First-principles data

Calculations on a pair made of carbon incorporated on the silicon sublattice and the fluorine interstitial (C_Si–F_i) in zinc-blende Si0.5Ge0.5 (chemically ordered alloy) with r²SCAN (remark: C_Si–F_i(+1) can rearrange into a lower defect; C_Si–F_i(-1) can rearrange into a lower defect) yield a transition level above valence band (+1/-1) of 0.39 eV. Calculations on a native oxygen interstitial (O_i) in orthorhombic barium tetratitanate (BaTi4O9) (space group Pmmn, No. 59) (in the growth environment that most promotes this defect) with r2SCAN with HSE06 band edges (remark: further charges may be stable) yield a formation energy with Fermi level in mid gap of 1.79 eV. With r²SCAN, we obtain for the (111) surface of rock-salt LuSe (space group Fm-3m) (ending in Lu over Se) a work function of 3.90 eV. Calculations on monoclinic MnGa2F6(010) surface (space group C2/c, No. 15) (terminated by 2 F over 2 F and 2 Ga) with r2SCAN+U yield a filled surface states above valence top of 0.36 eV, an empty surface states below conduction bottom of 0.15 eV and a tensile surface stress averaged over directions of 0.0 N/m. Calculations on trigonal YbCd2Sb2(0001) surface (space group P-3m1, No. 164) (terminated by Cd over Sb) with r2SCAN+rVV10 yield a tensile surface stress averaged over directions of -0.3 N/m. Calculations on a chemically disordered alloy of MgSi(P0.1165As0.8835)2 (space group I-42d, No. 122) with r²SCAN yield a volume of 23.1 Å³ per atom. With r²SCAN, we obtain for orthorhombic MgTe2O5(110) surface (space group Pbcn, No. 60) (terminated by O over Mg) a tensile surface stress averaged over directions of 0.3 N/m. Calculations on monoclinic CdSnSbP(110) surface (space group Cc, No. 9) (terminated by a half-occupied layer of Sb over Cd, Sb and Sn, from the bulk band edges) with r2SCAN+rVV10 yield an electron affinity of 4.03 eV.